First-principles data

Within r²SCAN, BeHgS2 (Pmn21) is found to have a transverse speed of sound in a polycrystal of 2.349 km/s and an elastic Debye temperature of 290.9 K.
Within PET-OMat-S (machine-learned potential), Ga6 Ge1 La3 Si5 (R3) is found to have a transverse speed of sound in a polycrystal of 2.617 km/s and an elastic Debye temperature of 307.5 K.
Within PBEsol, Ba2 Hf1 O1 S3 (Immm) is found to have a transverse speed of sound in a polycrystal of 2.585 km/s and an elastic Debye temperature of 299.6 K.
Within PBEsol, Al2 Cr1 (I41/amd) is found to have a transverse speed of sound in a polycrystal of 4.287 km/s and an elastic Debye temperature of 586.0 K.
ordered Cu2HgSn0.5Ge0.5S4 (Amm2) was studied in PET-OMat-S (machine-learned potential), where its transverse speed of sound in a polycrystal equals 2.100 km/s and its elastic Debye temperature equals 253.7 K.
Within SevenNet-l3i5 (machine-learned potential), ordered CdSe0.25S0.25Te0.5 (I-4) is found to have a transverse speed of sound in a polycrystal of 1.569 km/s and an elastic Debye temperature of 165.6 K.
Ca1 Mn1 Ru1 Si2 (I-4m2) was studied in PBEsol, where its transverse speed of sound in a polycrystal equals 3.533 km/s and its elastic Debye temperature equals 463.1 K.
Within PET-OMat-S (machine-learned potential), Al1 Co3 Mo2 Ti6 (Cmmm) is found to have a transverse speed of sound in a polycrystal of 2.893 km/s and an elastic Debye temperature of 396.0 K.
Co1 Cu10 Ni5 (Cmmm) was studied in PET-OMat-S (machine-learned potential), where its transverse speed of sound in a polycrystal equals 2.632 km/s and its elastic Debye temperature equals 390.9 K.
Within PBEsol, Cu3 Mg1 O4 (Pm-3m) is found to have a transverse speed of sound in a polycrystal of 3.181 km/s and an elastic Debye temperature of 509.3 K.
Within MACE-MPA-0 (machine-learned potential), ordered Zr1.5Ti2.5CoAg3 (I4mm) is found to have a transverse speed of sound in a polycrystal of 1.969 km/s and an elastic Debye temperature of 255.6 K.
C3 Lu1 Sc3 (Cc) was studied in PET-OMat-S (machine-learned potential), where its transverse speed of sound in a polycrystal equals 2.841 km/s and its elastic Debye temperature equals 388.9 K.